Task: estimate the r2SCAN with semicore states result for an O atom (bonded to 1 In and 3 Zn at 1.97 to 2.18 Å) in reduced-density amorphous InGaZnO4 (ρ = 5.24 g cm⁻³) (defect-free, quenched sample 8) (remark: such values missed their lab check; a learned potential made the glass).
Answer: quadrupole coupling C_Q of ¹⁷O 1.35 MHz